First-principles data

monoclinic In3Ga2AlP6 in Cm, no. 8; r²SCAN; conduction-band effective mass: 0.22 mₑ
Mg2ZnO3 in P-3m1, +1.6% uniaxial strain along [1-100]; GGA-PBE; conduction-band effective mass: 0.29 mₑ
rhombohedral ordered Mg0.2Zn0.8S in R3m, no. 160; r²SCAN+D3(BJ); conduction-band effective mass: 0.21 mₑ
monoclinic ScCu2InO4 in C2/m, no. 12, ε_biax = -4.5% in the (010) plane, all other strains zero; LDA+U; conduction-band effective mass: 0.50 mₑ
monoclinic ordered Ge0.25Si0.75O2 in C2, no. 5, ε_biax = -1% in the (001) plane; GGA-PBEsol; conduction-band effective mass: 0.61 mₑ
monoclinic SnWO5 in Pm, no. 6, -3.6% axial strain in the [001] direction; GGA-PBE (remark: doubtful); conduction-band effective mass: 0.61 mₑ
NaSbSeTe, sheet, -2.4% uniaxial strain along a shortest lattice vector; RPBE; conduction-band effective mass: 0.19 mₑ
elpasolite Cs2NaBiF6 in Fm-3m, no. 225; r²SCAN; conduction-band effective mass: 1.47 mₑ
SnSe (stannous selenide), 2D sheet, both in-plane lattice constants changed by +2%; revPBE (remark: doubtful); conduction-band effective mass: 0.24 mₑ
trigonal ordered W0.75Mo0.25S0.25Se1.75 in P3m1, no. 156, ε_biax = -1% in the (0001) plane; r²SCAN+rVV10; conduction-band effective mass: 0.48 mₑ
B-ditantalum pentoxide in C2/c, no. 15, ε_biax = +2.25% in the (010) plane; r²SCAN (remark: doubtful); conduction-band effective mass: 2.03 mₑ
tetragonal ZnSc2SiO6 in I4/m, no. 87; DFT-LDA; conduction-band effective mass: 1.33 mₑ
monoclinic ordered In0.5Ga0.25Al0.25P in Cm, no. 8; GGA-PBEsol; conduction-band effective mass: 0.12 mₑ
tetragonal LaBiGa2O6 in P4/mmm, no. 123, 3 GPa; GGA-PBE (remark: doubtful); conduction-band effective mass: 0.43 mₑ
high quartz (silicon(IV) oxide), +1.5% uniaxial deformation along [1-100], cell otherwise fixed; GLLB-SC; conduction-band effective mass: 0.56 mₑ [observed: SiO2 (amorphous): electron mass 0.5 m_e (film, tunnelling effective mass, thermally grown thin oxide, Fowler-Nordheim tunnelling)]
monoclinic ScInSi2O7 in C2, no. 5, 6 GPa; GGA-PBEsol; conduction-band effective mass: 0.52 mₑ
ScTeCl, 2D sheet, +2% uniaxial strain along the shortest lattice vector, other dimensions fixed; GGA-PBEsol; conduction-band effective mass: 0.86 mₑ
tetragonal Ba2CaWO6 (barium calcium tungsten oxide) in I4/m, no. 87, ε_biax = +2.4% in the (110) plane; GLLB-SC; conduction-band effective mass: 1.31 mₑ
orthorhombic Ca2ZrSnO6 in Amm2, no. 38; LAK; conduction-band effective mass: 0.48 mₑ
orthorhombic ordered Sn0.5Ge0.5S0.5Se0.5 in Pmc21, no. 26, ε_biax = +2% in the (001) plane, all other strains zero; rev-vdW-DF2; conduction-band effective mass: 0.28 mₑ
orthorhombic Pb2TiSnO6 in Pmm2, no. 25, ε_biax = +0.5% in the (010) plane; GGA-PBE; conduction-band effective mass: 0.62 mₑ
trigonal Ga3P2As in P3m1, no. 156, ε_biax = +1.6% in the (0001) plane, all other strains zero; PBE+D3; conduction-band effective mass: 0.09 mₑ
W2SeTe3 in P-6m2, P3m1 order with 0% unlike pairs; rev-vdW-DF2; conduction-band effective mass: 0.46 mₑ
monoclinic ordered Sb2Al0.5Ga0.5N3 in Cm, no. 8; PBE+D4; conduction-band effective mass: 1.13 mₑ